Calculated properties

r2SCAN+rVV10 predicts that acetic acid adsorbed on Mo(110), with half a layer of O in threefold hollows (2×1) (associative (non-dissociative) adsorption at 0.89 nm⁻²) has an adsorbate charge state from Bader charge analysis (net charge, electron gain negative) of 0.03 e and an adsorption-induced work function change of -0.94 eV.

ωB97M-V/SMD//B3LYP-D4 gives the aqueous oxidation of the Si-C bond of SiF3-CH3 (a cluster model of a low-k organosilicate) by peracetic acid (3 additional explicit water molecules, 1 M etchant, stepwise oxidation) (remark: this method missed its lab check; probably too high, as this functional overestimates saddles with a long O-O bond) a Gibbs energy of activation at 25 °C taken as the largest increase from the reactants or any preceding minimum of 138.8 kJ mol⁻¹, a log10 k (Eyring, per bond, k in s⁻¹, 25 °C, 1 M etchant) of -11.5 and a log_10 of the second-order transition-state theory rate constant per bond in M⁻¹ s⁻¹ (25 °C, dilute limit) of -11.5.

optB88-vdW//rev-vdW-DF2 predicts that the net deposition reaction TaBr5 (g) + 9⁄4 Si2H6 (g) -> TaSi2 (s) + 5⁄2 SiBr2 (g) + 27⁄4 H2 (g) (remark: this method missed its lab check, putting depositions too far uphill) has a ZPE-uncorrected reaction energy (electronic energies only) of 1.93 eV, a reaction free energy at 200 °C with each gas at 1 bar of -1.78 eV, a reaction free energy at 300 °C with each gas at 1 bar of -2.47 eV and a reaction free energy at 400 °C with each gas at 1 bar of -3.17 eV.

optB88-vdW//rev-vdW-DF2 predicts that Al(CH3)3Cl(ads) → Al(CH3)3(ads) + Cl(ads) on Al-terminated γ-TiAl(110) (remark: this method puts whole depositions too far uphill) has a reaction energy E_rxn, non-interacting separate adsorbates of -0.10 eV.